Relaxed structures from a DFT study of these cases:
- an O vacancy with added H near the interface of amorphous Al2O3 on SnO(001)
- an O vacancy near the interface of amorphous Al2O3 on SnO(001)

They can include metastable forms and reference structures, such as a clean host or a free molecule. Learned potentials proposed many of the starting structures, and made any amorphous part.

A periodic cell (Al50O122Sn48, charge +2), relaxed in HSE06+D3(BJ):
220
Lattice="10.7281 0 0 0 10.7281 0 0 0 28.4067" pbc="T T T"
Sn 4.477 4.599 1.636
Sn 9.889 4.731 1.634
Sn 7.135 7.33 1.632
Sn 7.054 1.923 1.66
Sn 1.701 2.062 1.7
Sn 9.689 10.126 1.67
Sn 1.776 7.494 1.826
Sn 4.272 9.979 1.843
O 8.487 3.336 2.663
O 3.177 6.062 2.716
O 5.631 0.529 2.832
O 0.284 0.784 2.828
O 5.872 5.898 2.772
O 8.555 6.021 2.8
O 0.519 6.161 2.845
O 5.69 8.584 2.778
O 8.39 8.703 2.828
O 0.338 8.843 2.839
O 2.95 0.676 2.888
O 8.307 0.672 2.923
O 5.806 3.211 2.879
O 3.127 3.36 2.889
O 0.43 3.468 2.92
O 3.018 8.706 3.104
Sn 7.192 4.617 3.91
Sn 4.396 1.971 4.011
Sn 9.725 2.076 3.967
Sn 1.815 4.739 3.985
Sn 4.492 7.247 3.985
Sn 9.781 7.406 3.964
Sn 7.038 9.986 3.983
Sn 1.605 10.147 4.058
Sn 7.091 1.87 6.445
Sn 1.719 1.983 6.476
Sn 4.508 4.553 6.462
Sn 9.875 4.64 6.455
Sn 7.209 7.238 6.478
Sn 1.847 7.345 6.472
Sn 4.429 9.904 6.472
Sn 9.793 9.996 6.484
O 3.041 0.582 7.527
O 8.483 3.242 7.502
O 5.73 0.471 7.622
O 8.399 0.569 7.631
O 0.353 0.668 7.624
O 3.106 3.268 7.635
O 5.903 5.844 7.593
O 3.214 5.947 7.561
O 8.586 5.934 7.647
O 0.545 6.023 7.6
O 5.843 8.536 7.626
O 0.458 8.704 7.616
O 5.79 3.154 7.665
O 0.415 3.349 7.706
O 3.164 8.616 7.733
O 8.512 8.614 7.666
Sn 4.409 1.849 8.727
Sn 9.761 1.952 8.734
Sn 7.202 4.528 8.732
Sn 1.829 4.662 8.736
Sn 7.125 9.919 8.745
Sn 4.535 7.216 8.752
Sn 9.899 7.3 8.757
Sn 1.768 10.013 8.751
Sn 4.45 4.556 11.128
Sn 1.878 1.84 11.199
Sn 9.971 9.942 11.243
Sn 7.166 1.522 11.315
Sn 9.929 4.467 11.271
Sn 7.222 7.004 11.347
Sn 2.047 7.373 11.287
Sn 4.454 9.929 11.366
O 3.018 0.42 12.21
O 3.11 3.317 12.183
O 0.689 5.953 12.321
O 3.365 5.96 12.319
O 8.563 0.402 12.404
O 0.426 0.629 12.4
O 6.037 5.261 12.379
O 8.707 8.463 12.405
O 0.631 8.652 12.443
O 5.965 0.166 12.459
O 8.337 3.07 12.457
O 0.381 3.288 12.555
O 8.709 5.804 12.587
O 6.058 8.091 12.693
O 3.33 8.576 12.734
Sn 1.962 4.488 13.417
Sn 10.088 7.245 13.352
Sn 9.844 1.818 13.598
Sn 7.259 9.701 13.617
Sn 1.896 10.095 13.64
Sn 7.424 4.501 13.697
Sn 4.52 7.121 13.747
O 10.597 4.721 15.513
Al 10.561 6.726 15.901
O 1.709 6.332 16.18
Sn 4.625 2.815 16.308
Al 1.424 4.605 16.416
O 3.281 8.867 16.389
O 10.702 8.294 16.642
O 8.955 6.119 16.824
Al 9.55 4.467 16.891
O 2.668 3.503 17.042
Al 2.595 7.504 17.137
O 8.559 3.062 17.217
O 3.608 1.046 17.275
O 0.528 1.654 17.312
O 8.839 0.075 17.384
Al 3.871 10.028 17.488
Al 9.78 9.289 17.638
Al 9.611 1.635 17.698
Al 2.136 1.948 17.777
O 5.753 3.665 17.876
O 0.283 4.713 17.946
O 8.189 8.542 18.039
O 5.591 9.476 17.998
Al 7.295 10.212 18.219
Al 8.26 6.815 18.268
O 4.026 6.965 18.271
Al 7.334 2.802 18.589
O 6.562 6.497 18.623
O 6.606 1.165 18.707
O 1.637 7.181 18.663
Al 5.461 7.888 18.818
O 2.788 9.71 18.904
Al 5.834 4.933 19.115
O 9.074 1.989 19.347
Al 0.41 5.927 19.279
O 10.571 9.458 19.256
O 9.344 6.178 19.523
O 2.227 1.864 19.588
Al 3.137 6.228 19.649
O 7.18 4.074 19.843
Al 1.442 8.606 19.852
O 7.686 10.125 20.01
Al 2.838 0.237 20.127
O 1.849 5.013 20.073
O 4.523 5.231 20.268
Al 6.334 0.741 20.475
O 5.622 8.327 20.574
Al 9.422 9.805 20.554
O 4.461 0.576 20.683
Al 2.018 3.31 20.692
O 0.443 7.254 20.745
Al 9.789 2.131 20.897
O 2.944 7.44 20.937
O 1.776 9.914 21.127
Al 9.294 6.571 21.328
O 6.183 2.295 21.354
O 0.479 3.018 21.395
O 8.796 8.348 21.376
Al 7.086 8.969 21.513
O 9.937 0.459 21.559
O 3.512 3.192 21.641
Al 7.19 3.865 21.662
O 8.762 3.133 21.884
O 7.737 5.759 21.875
Al 4.406 7.931 21.857
Al 4.572 1.835 21.963
Al 4.228 4.842 22.15
Al 1.345 6.398 22.058
O 6.7 10.641 22.08
O 10.477 5.519 22.282
O 4.868 6.46 22.627
O 2.524 5.252 22.804
Al 2.003 9.387 22.789
Al 10.042 3.858 22.933
O 5.873 4.301 22.949
O 3.772 9.201 22.915
O 6.692 8.202 23.032
Al 6.59 6.317 23.109
O 1.398 7.772 23.215
Al 10.409 0.595 23.336
O 4.286 1.088 23.507
Al 7.257 0.603 23.577
O 1.208 10.58 23.739
O 10.487 2.277 23.797
O 7.144 2.268 24.045
O 8.87 10.705 23.96
O 8.997 4.354 24.293
Al 4.566 9.936 24.34
O 3.877 3.63 24.573
Al 2.541 4.784 24.566
Al 5.722 3.318 24.659
O 7.032 6.602 24.786
O 6.314 10.36 24.76
Al 1.345 7.396 24.941
Al 6.808 8.408 24.859
Al 3.62 1.778 25.066
O 0.943 4.262 25.077
O 5.019 8.366 25.198
Al 8.25 2.953 25.389
O 2.788 6.383 25.351
O 10.558 6.674 25.395
Al 0.373 2.486 25.5
O 1.983 1.804 25.645
O 3.488 10.595 25.575
Al 9.964 4.987 25.653
O 5.182 2.003 25.849
O 6.856 4.001 25.845
O 1.336 8.889 25.754
Al 9.008 10.573 25.773
Al 1.567 10.705 25.803
O 10.581 0.579 25.904
O 8.38 8.841 25.888
O 7.919 1.157 26.276
Al 6.952 5.683 26.301
Al 4.206 7.176 26.26
Al 6.218 0.712 26.381
O 9.744 3.274 26.367
Al 9.481 7.522 26.595
O 8.66 5.943 26.777
O 5.435 6.19 26.922
O 3.309 8.209 27.371
Al 3.779 9.958 27.393
O 5.438 10.434 27.492
Al 1.489 8.658 27.586
O 2.023 10.381 27.634
O 10.562 8.125 27.789

A periodic cell (Al50O122Sn48, charge +1, net moment 1 μB), relaxed in HSE06+D3(BJ):
220
Lattice="10.7281 0 0 0 10.7281 0 0 0 28.4067" pbc="T T T"
Sn 7.117 7.357 1.65
Sn 7.054 1.957 1.677
Sn 1.697 2.078 1.717
Sn 4.488 4.617 1.656
Sn 9.896 4.76 1.654
Sn 9.653 10.153 1.686
Sn 1.755 7.508 1.83
Sn 4.241 10.002 1.851
O 8.501 3.367 2.672
O 3.173 6.078 2.708
O 5.607 0.558 2.816
O 0.257 0.804 2.825
O 5.872 5.923 2.794
O 8.556 6.056 2.803
O 5.647 8.608 2.774
O 8.348 8.738 2.846
O 0.302 8.858 2.822
O 2.925 0.685 2.909
O 8.284 0.704 2.948
O 5.821 3.237 2.903
O 3.143 3.37 2.891
O 0.448 3.488 2.925
O 0.517 6.18 2.869
O 2.981 8.723 3.098
Sn 7.2 4.647 3.937
Sn 4.396 1.989 4.032
Sn 9.723 2.103 3.989
Sn 1.825 4.756 4.003
Sn 4.468 7.271 4
Sn 9.762 7.437 3.985
Sn 7.001 10.019 4.003
Sn 1.57 10.157 4.072
Sn 7.091 1.899 6.496
Sn 1.716 1.983 6.523
Sn 4.541 4.555 6.504
Sn 9.904 4.685 6.499
Sn 7.173 7.285 6.526
Sn 1.808 7.354 6.51
Sn 4.354 9.905 6.518
Sn 9.706 10.042 6.531
O 8.523 3.299 7.513
O 5.67 0.496 7.6
O 2.982 0.568 7.612
O 0.296 0.692 7.637
O 3.156 3.251 7.64
O 3.225 5.94 7.553
O 5.921 5.858 7.638
O 5.745 8.553 7.633
O 0.372 8.73 7.59
O 8.341 0.625 7.723
O 5.837 3.172 7.722
O 0.466 3.374 7.712
O 8.598 5.991 7.661
O 0.554 6.051 7.678
O 8.425 8.669 7.711
O 3.071 8.608 7.78
Sn 4.415 1.851 8.776
Sn 9.756 1.997 8.798
Sn 7.239 4.561 8.772
Sn 1.861 4.663 8.771
Sn 4.494 7.223 8.788
Sn 9.86 7.353 8.802
Sn 1.673 10.014 8.798
Sn 7.038 9.97 8.829
Sn 4.499 4.518 11.091
Sn 1.863 1.871 11.26
Sn 10.038 4.507 11.31
Sn 1.976 7.302 11.322
Sn 9.675 10.047 11.332
Sn 7.163 7.011 11.396
Sn 4.298 9.866 11.445
Sn 6.764 1.69 11.789
O 3.278 3.252 12.209
O 2.863 0.368 12.307
O 6.081 5.295 12.278
O 3.385 5.887 12.324
O 0.511 8.612 12.349
O 0.244 0.595 12.419
O 8.75 3.262 12.424
O 0.645 3.216 12.534
O 0.732 5.914 12.463
O 8.708 5.927 12.49
O 5.748 0.019 12.613
O 8.326 0.547 12.647
O 8.609 8.618 12.593
O 6.003 8.024 12.817
O 3.214 8.494 12.788
Sn 2.104 4.435 13.435
Sn 10.014 7.267 13.361
Sn 9.842 1.883 13.64
Sn 7.341 4.317 13.601
Sn 1.68 10.017 13.64
Sn 4.452 7.072 13.799
Sn 7.118 9.677 13.78
O 10.624 4.731 15.464
Al 10.578 6.718 15.865
O 1.729 6.333 16.146
Sn 4.641 2.824 16.244
Al 1.472 4.594 16.327
O 3.297 8.865 16.364
O 0.009 8.262 16.664
Al 9.58 4.456 16.837
O 8.97 6.102 16.798
O 2.692 3.504 17.035
Al 2.61 7.499 17.102
O 8.587 3.054 17.187
O 3.627 1.036 17.255
O 0.559 1.624 17.305
O 8.863 0.064 17.361
Al 3.89 10.024 17.458
Al 9.8 9.279 17.617
Al 9.637 1.627 17.662
Al 2.165 1.947 17.753
O 5.785 3.665 17.832
O 0.309 4.7 17.899
O 8.208 8.533 18.019
O 5.607 9.47 17.98
Al 8.282 6.802 18.235
O 4.048 6.959 18.246
Al 7.312 10.204 18.18
Al 7.352 2.8 18.543
O 6.585 6.491 18.604
O 1.667 7.166 18.642
O 6.629 1.16 18.678
Al 5.481 7.88 18.789
O 2.807 9.695 18.88
Al 5.852 4.924 19.077
Al 0.429 5.908 19.227
O 10.589 9.455 19.236
O 9.099 1.977 19.317
O 9.367 6.167 19.494
O 2.251 1.855 19.57
Al 3.153 6.219 19.615
O 7.194 4.06 19.813
Al 1.453 8.6 19.818
O 7.699 10.117 19.982
Al 2.859 0.226 20.096
O 1.863 5.005 20.055
O 4.54 5.217 20.236
Al 6.356 0.733 20.442
Al 9.434 9.8 20.525
O 5.637 8.317 20.551
O 4.482 0.564 20.657
Al 2.037 3.3 20.665
O 0.459 7.25 20.717
Al 9.81 2.121 20.864
O 2.961 7.415 20.923
O 1.799 9.902 21.101
O 6.202 2.283 21.331
Al 9.325 6.565 21.293
O 8.813 8.341 21.348
O 0.499 3.006 21.375
O 9.953 0.45 21.535
Al 7.102 8.96 21.483
O 3.532 3.181 21.617
Al 7.21 3.854 21.627
O 7.763 5.749 21.847
Al 4.424 7.918 21.832
Al 4.591 1.822 21.935
O 8.783 3.123 21.855
Al 1.375 6.388 22.017
Al 4.25 4.833 22.114
O 6.719 10.631 22.052
O 10.503 5.51 22.255
O 4.894 6.448 22.599
O 2.549 5.242 22.78
Al 2.021 9.374 22.761
Al 10.064 3.849 22.9
O 5.894 4.289 22.92
O 3.791 9.188 22.893
O 6.714 8.192 23.005
Al 6.615 6.306 23.078
O 1.418 7.758 23.189
Al 10.428 0.585 23.308
O 4.304 1.078 23.481
Al 7.275 0.59 23.551
O 1.225 10.566 23.712
O 10.505 2.266 23.773
O 8.888 10.694 23.936
O 7.165 2.255 24.018
O 9.019 4.343 24.263
Al 4.581 9.923 24.321
Al 2.563 4.775 24.54
Al 5.741 3.306 24.629
O 3.897 3.618 24.552
O 6.33 10.348 24.735
O 7.051 6.59 24.757
Al 6.824 8.396 24.831
Al 1.363 7.385 24.914
Al 3.64 1.764 25.043
O 0.965 4.251 25.054
O 5.037 8.352 25.173
O 2.807 6.373 25.329
Al 8.27 2.942 25.358
O 10.577 6.663 25.37
Al 0.393 2.474 25.473
O 2.002 1.793 25.619
Al 9.984 4.976 25.624
O 3.508 10.586 25.556
O 1.361 8.876 25.731
Al 9.027 10.561 25.749
O 5.204 1.991 25.822
O 6.877 3.99 25.814
Al 1.588 10.691 25.782
O 10.601 0.566 25.877
O 8.395 8.829 25.857
Al 4.221 7.169 26.241
O 7.937 1.144 26.25
O 9.762 3.262 26.338
Al 6.969 5.671 26.273
Al 6.236 0.698 26.36
Al 9.496 7.512 26.568
O 8.677 5.931 26.747
O 5.451 6.177 26.89
O 3.327 8.201 27.357
Al 3.794 9.953 27.399
O 5.456 10.422 27.471
Al 1.502 8.648 27.572
O 2.034 10.372 27.609
O 10.57 8.128 27.756

A periodic cell (Al50O122Sn48), relaxed in HSE06+D3(BJ):
220
Lattice="10.7281 0 0 0 10.7281 0 0 0 28.4067" pbc="T T T"
Sn 6.976 1.996 1.645
Sn 4.418 4.665 1.63
Sn 9.83 4.777 1.623
Sn 7.079 7.397 1.622
Sn 1.623 2.103 1.685
Sn 9.614 10.169 1.653
Sn 1.726 7.531 1.818
Sn 4.205 10.045 1.837
O 8.415 3.394 2.638
O 3.129 6.115 2.711
O 5.548 0.611 2.808
O 0.195 0.819 2.801
O 3.054 3.407 2.843
O 5.822 5.973 2.752
O 8.507 6.083 2.771
O 0.471 6.192 2.819
O 5.625 8.659 2.75
O 8.325 8.765 2.822
O 0.278 8.873 2.792
O 2.865 0.72 2.864
O 8.223 0.728 2.88
O 5.734 3.289 2.865
O 0.362 3.501 2.898
O 2.958 8.762 3.068
Sn 7.132 4.686 3.908
Sn 4.32 2.038 4.007
Sn 9.647 2.122 3.959
Sn 1.75 4.774 3.981
Sn 4.436 7.317 3.985
Sn 9.721 7.457 3.958
Sn 6.965 10.057 3.98
Sn 1.525 10.187 4.048
Sn 9.818 4.699 6.446
Sn 7.002 1.944 6.471
Sn 1.632 2.014 6.473
Sn 4.457 4.614 6.459
Sn 7.118 7.337 6.47
Sn 1.758 7.387 6.45
Sn 4.314 9.978 6.481
Sn 9.658 10.07 6.479
O 2.911 0.616 7.546
O 8.422 3.327 7.478
O 3.153 5.994 7.513
O 0.34 8.748 7.533
O 5.602 0.569 7.603
O 8.278 0.644 7.634
O 0.239 0.701 7.593
O 3.045 3.314 7.552
O 5.849 5.931 7.572
O 8.528 6.017 7.583
O 0.484 6.062 7.58
O 5.709 8.621 7.574
O 8.397 8.692 7.642
O 5.738 3.249 7.677
O 0.36 3.386 7.669
O 3.032 8.664 7.693
Sn 7.163 4.622 8.718
Sn 1.766 4.694 8.723
Sn 4.435 7.287 8.734
Sn 9.815 7.381 8.744
Sn 1.625 10.047 8.748
Sn 4.32 1.927 8.751
Sn 9.689 2.021 8.768
Sn 7.001 10.012 8.796
Sn 4.405 4.577 11.031
Sn 1.781 1.856 11.277
Sn 6.995 6.915 11.409
Sn 1.973 7.259 11.362
Sn 4.319 9.927 11.356
Sn 9.621 10.221 11.407
Sn 9.923 4.619 11.502
Sn 6.659 1.68 11.712
O 3.217 3.293 12.136
O 8.854 6.406 12.143
O 6.093 5.149 12.2
O 2.948 0.424 12.276
O 8.541 1.069 12.276
O 3.412 5.917 12.373
O 0.34 0.524 12.498
O 0.756 5.799 12.501
O 0.677 8.525 12.471
O 5.939 10.585 12.515
O 0.617 3.104 12.637
O 3.396 8.54 12.692
O 8.786 9.089 13.024
O 8.822 3.79 13.064
O 6.215 7.807 13.143
Sn 9.987 7.431 13.427
Sn 2.08 4.399 13.463
Sn 1.764 10.059 13.645
Sn 9.829 1.986 13.714
Sn 6.838 3.882 13.69
Sn 4.394 7.102 13.901
Sn 6.995 9.575 13.984
O 10.667 4.709 15.504
Al 10.602 6.665 15.865
Sn 4.766 3.027 16.107
O 1.754 6.3 16.163
Al 1.502 4.565 16.383
O 3.342 8.804 16.382
O 0.029 8.21 16.68
O 8.981 6.062 16.809
Al 9.61 4.426 16.861
O 2.74 3.533 17.096
Al 2.648 7.448 17.12
O 8.616 3.024 17.19
O 0.605 1.661 17.308
O 8.908 0.037 17.376
O 3.605 0.944 17.352
Al 3.908 9.98 17.473
Al 9.833 9.246 17.623
Al 9.685 1.607 17.656
Al 2.235 1.946 17.746
O 5.868 3.675 17.82
O 0.322 4.676 17.941
O 8.239 8.508 18.019
O 5.64 9.435 18.002
Al 8.31 6.778 18.241
Al 7.34 10.181 18.18
O 4.085 6.905 18.267
Al 7.378 2.778 18.536
O 6.62 6.475 18.64
O 6.672 1.137 18.697
O 1.703 7.114 18.662
Al 5.503 7.853 18.807
O 2.85 9.586 18.918
Al 5.89 4.902 19.087
O 10.621 9.42 19.243
O 9.147 1.952 19.316
Al 0.45 5.884 19.25
O 9.388 6.15 19.511
O 2.255 1.828 19.592
Al 3.179 6.173 19.628
O 7.22 4.022 19.833
Al 1.491 8.565 19.826
O 7.726 10.079 19.989
Al 2.889 0.195 20.057
O 1.879 4.979 20.102
O 4.57 5.173 20.252
Al 6.377 0.706 20.444
Al 9.463 9.769 20.526
O 5.658 8.285 20.57
O 4.505 0.529 20.659
Al 2.055 3.26 20.68
O 0.484 7.226 20.73
Al 9.839 2.091 20.865
O 2.985 7.362 20.948
O 1.827 9.882 21.104
Al 9.353 6.541 21.307
O 6.218 2.249 21.352
O 0.518 2.981 21.407
O 8.842 8.316 21.364
O 9.979 0.42 21.541
Al 7.129 8.932 21.486
O 3.55 3.148 21.64
Al 7.233 3.816 21.637
Al 4.446 7.883 21.844
Al 4.604 1.782 21.936
O 8.805 3.082 21.866
O 7.795 5.717 21.862
Al 1.414 6.353 22.014
Al 4.276 4.799 22.123
O 6.743 10.601 22.058
O 10.533 5.483 22.266
O 4.922 6.416 22.614
O 2.58 5.212 22.805
Al 2.046 9.348 22.757
Al 10.095 3.815 22.897
O 5.922 4.259 22.936
O 3.815 9.156 22.903
O 6.745 8.163 23.013
Al 6.643 6.276 23.085
O 1.448 7.729 23.192
Al 10.454 0.557 23.309
O 4.328 1.045 23.491
Al 7.302 0.561 23.551
O 1.248 10.533 23.722
O 10.529 2.234 23.79
O 8.916 10.668 23.943
O 7.193 2.224 24.03
O 9.053 4.31 24.269
Al 4.607 9.896 24.325
Al 5.769 3.275 24.636
O 3.924 3.587 24.573
Al 2.592 4.745 24.556
O 6.357 10.32 24.738
O 7.078 6.562 24.764
Al 6.85 8.368 24.832
Al 1.392 7.355 24.913
Al 3.668 1.734 25.051
O 0.997 4.219 25.079
O 5.064 8.324 25.179
O 2.834 6.344 25.343
Al 8.3 2.913 25.361
O 10.605 6.633 25.373
Al 0.419 2.442 25.487
O 2.028 1.761 25.624
Al 10.016 4.945 25.629
O 3.535 10.557 25.564
O 1.39 8.843 25.735
O 5.233 1.959 25.832
O 6.905 3.96 25.82
Al 9.054 10.532 25.755
Al 1.613 10.659 25.782
O 10.627 0.535 25.89
O 8.419 8.8 25.856
Al 4.248 7.145 26.25
O 7.965 1.113 26.261
O 9.787 3.233 26.349
Al 6.996 5.642 26.276
Al 6.265 0.665 26.364
Al 9.519 7.484 26.563
O 8.703 5.903 26.749
O 5.478 6.149 26.895
O 3.355 8.176 27.366
Al 3.818 9.929 27.408
O 5.487 10.381 27.47
Al 1.523 8.622 27.577
O 2.054 10.347 27.607
O 10.584 8.111 27.75

A periodic cell (Al50HO122Sn48, charge +3), relaxed in HSE06+D3(BJ):
221
Lattice="10.7281 0 0 0 10.7281 0 0 0 28.4067" pbc="T T T"
Sn 7.119 1.874 1.633
Sn 4.489 4.545 1.608
Sn 9.908 4.737 1.608
Sn 7.146 7.288 1.607
Sn 9.755 10.131 1.644
Sn 1.77 2.047 1.679
Sn 1.792 7.483 1.817
Sn 4.334 9.918 1.828
O 8.53 3.322 2.639
O 3.17 6.018 2.689
O 5.717 0.456 2.816
O 0.369 0.798 2.827
O 5.847 3.142 2.838
O 5.864 5.83 2.75
O 8.548 6.005 2.802
O 0.513 6.177 2.847
O 5.732 8.513 2.798
O 8.43 8.693 2.757
O 0.375 8.861 2.843
O 3.033 0.644 2.868
O 8.388 0.662 2.935
O 3.17 3.327 2.917
O 0.472 3.482 2.874
O 3.053 8.662 3.107
Sn 9.787 2.08 3.938
Sn 7.208 4.571 3.875
Sn 9.792 7.41 3.934
Sn 4.461 1.919 3.986
Sn 1.838 4.727 3.96
Sn 4.507 7.186 3.964
Sn 7.109 9.946 3.956
Sn 1.67 10.139 4.037
Sn 7.168 1.822 6.422
Sn 1.805 1.975 6.427
Sn 4.508 4.496 6.423
Sn 9.871 4.648 6.408
Sn 7.216 7.18 6.411
Sn 1.859 7.341 6.422
Sn 4.514 9.865 6.43
Sn 9.881 10.022 6.42
O 3.156 0.56 7.476
O 8.511 3.239 7.494
O 3.187 5.911 7.52
O 8.572 8.585 7.522
O 5.834 0.397 7.624
O 8.514 0.55 7.628
O 0.475 0.693 7.599
O 5.831 3.091 7.631
O 0.455 3.382 7.623
O 5.877 5.771 7.569
O 0.523 6.055 7.578
O 5.896 8.451 7.614
O 0.504 8.735 7.602
O 3.142 3.242 7.668
O 8.557 5.917 7.656
O 3.217 8.584 7.683
Sn 4.487 1.799 8.694
Sn 9.85 1.964 8.697
Sn 7.205 4.5 8.679
Sn 1.829 4.661 8.674
Sn 4.543 7.165 8.705
Sn 9.906 7.331 8.69
Sn 7.226 9.832 8.677
Sn 1.852 10.011 8.696
Sn 7.22 1.312 11.075
Sn 2.046 1.743 11.114
Sn 4.359 4.585 11.135
Sn 10.064 4.735 11.101
H 7.34 3.811 11.314
Sn 7.262 7.194 11.346
Sn 2.072 7.433 11.267
Sn 4.585 9.82 11.29
Sn 10.14 10.026 11.277
O 3.198 0.349 12.117
O 7.525 3.272 12.106
O 3.027 3.283 12.177
O 0.601 6.038 12.241
O 8.761 0.66 12.322
O 3.212 5.922 12.308
O 6.124 0.094 12.36
O 8.784 8.608 12.397
O 0.656 0.682 12.519
O 0.15 3.419 12.477
O 5.82 5.492 12.496
O 8.63 5.893 12.521
O 0.728 8.699 12.531
O 3.471 8.515 12.644
O 6.2 8.117 12.881
Sn 1.875 4.481 13.398
Sn 10.088 7.307 13.367
Sn 10.023 1.839 13.589
Sn 7.302 4.666 13.686
Sn 4.583 7.004 13.735
Sn 7.327 9.747 13.679
Sn 2.13 10.084 13.658
O 10.581 4.723 15.564
Al 10.54 6.71 15.936
O 1.692 6.32 16.208
Sn 4.607 2.808 16.356
O 3.262 8.863 16.417
Al 1.382 4.609 16.513
O 10.66 8.301 16.621
O 8.927 6.118 16.848
Al 9.519 4.466 16.938
O 2.642 3.499 17.063
O 8.533 3.054 17.236
Al 2.589 7.493 17.166
O 3.586 1.045 17.293
O 0.502 1.671 17.308
O 8.826 0.072 17.406
Al 3.853 10.024 17.519
Al 9.591 1.632 17.733
Al 9.763 9.281 17.662
Al 2.11 1.94 17.803
O 5.731 3.661 17.908
O 0.247 4.712 18
O 5.574 9.472 18.018
O 8.169 8.54 18.055
Al 8.236 6.817 18.3
O 4.007 6.958 18.294
Al 7.279 10.209 18.251
Al 7.316 2.797 18.625
O 6.54 6.495 18.644
O 6.588 1.16 18.732
O 1.609 7.182 18.678
Al 5.441 7.887 18.846
O 2.769 9.715 18.929
Al 5.816 4.932 19.148
Al 0.39 5.938 19.329
O 10.556 9.446 19.275
O 9.056 1.995 19.374
O 2.199 1.862 19.608
O 9.321 6.185 19.552
Al 3.122 6.225 19.68
O 7.167 4.075 19.868
Al 1.439 8.6 19.884
O 7.675 10.123 20.036
O 1.835 5.011 20.091
Al 2.816 0.238 20.158
O 4.506 5.231 20.297
Al 6.313 0.739 20.503
O 5.609 8.328 20.596
Al 9.411 9.799 20.581
O 4.44 0.579 20.705
Al 1.996 3.311 20.719
O 0.432 7.249 20.773
Al 9.769 2.131 20.928
O 2.931 7.461 20.942
O 1.752 9.916 21.153
O 6.163 2.297 21.375
O 0.457 3.022 21.42
Al 9.259 6.567 21.361
O 8.78 8.346 21.405
Al 7.07 8.969 21.541
O 9.921 0.457 21.582
O 3.492 3.191 21.663
Al 7.168 3.864 21.692
O 8.74 3.132 21.912
O 7.706 5.757 21.901
Al 4.389 7.935 21.878
Al 4.553 1.837 21.987
Al 1.309 6.395 22.099
O 6.681 10.641 22.103
Al 4.205 4.84 22.18
O 10.445 5.519 22.309
O 4.839 6.462 22.652
O 2.496 5.251 22.826
Al 1.983 9.39 22.816
O 3.752 9.204 22.934
Al 10.017 3.857 22.965
O 5.85 4.303 22.976
Al 6.56 6.316 23.137
O 6.667 8.201 23.057
O 1.378 7.774 23.242
Al 10.389 0.595 23.36
O 4.267 1.087 23.528
Al 7.239 0.606 23.601
O 10.463 2.276 23.823
O 1.189 10.582 23.767
O 8.85 10.704 23.983
O 7.122 2.271 24.07
O 8.973 4.355 24.322
Al 4.55 9.94 24.355
O 3.854 3.632 24.59
Al 2.516 4.782 24.59
Al 5.701 3.32 24.685
O 7.007 6.603 24.812
O 6.294 10.362 24.783
Al 6.788 8.409 24.884
Al 1.325 7.396 24.967
Al 3.598 1.781 25.084
O 0.918 4.261 25.099
O 5 8.37 25.223
Al 8.228 2.954 25.417
O 2.768 6.381 25.371
O 10.54 6.674 25.425
Al 0.351 2.486 25.526
O 3.465 10.592 25.589
O 1.962 1.806 25.669
Al 9.943 4.988 25.68
O 1.307 8.892 25.777
Al 8.987 10.575 25.795
Al 1.544 10.708 25.819
O 10.56 0.581 25.932
O 5.157 2.006 25.871
O 6.834 4.001 25.874
O 8.36 8.842 25.915
O 7.899 1.159 26.299
Al 6.932 5.684 26.326
Al 4.188 7.17 26.276
Al 6.197 0.715 26.398
O 9.723 3.275 26.396
Al 9.463 7.524 26.621
O 8.639 5.945 26.804
O 5.415 6.191 26.953
O 3.286 8.206 27.381
Al 3.761 9.951 27.381
O 5.412 10.444 27.514
Al 1.47 8.66 27.599
O 2.012 10.379 27.658
O 10.543 8.124 27.823
